According to PBEsol, a neutral Ir self-interstitial in CaTi₂Ir₃ (space group P4/mmm, tetragonal) (54-atom cell, from the pure elements) has a defect formation energy of 3.42 eV.

At the PBEsol level, Ba substituting for K (6-fold site) in K4PtP2 (space group R-3m) (1 in 16) (remark: doubtful: a missing or small moment may come from starting with too little spin, or none) shows a density of states within about 0.4 eV of the Fermi level of 0.640 states/eV per atom.

At the r²SCAN+SOC level, the (101) surface of Nb4SiBi2 (space group I4/mcm) (11.1 Å film) shows a calculated band gap of 0.00 eV.

According to PBEsol, the (100) surface of CsK2AsO4 (space group I-42m) (6.4 Å film) has an electron affinity of 1.13 eV.